First-principles data

compound	symmetry	theory	remark	result
SrAu<sub>2</sub>InSn	Imm2, No. 44	DFT-PBEsol	-	formation energy from the elements -0.49 eV/atom
Ca<sub>3</sub>PCl<sub>3</sub>	Cmmm, No. 65	DFT-PBEsol	without LO-TO splitting	top zone-centre optical mode 276 1/cm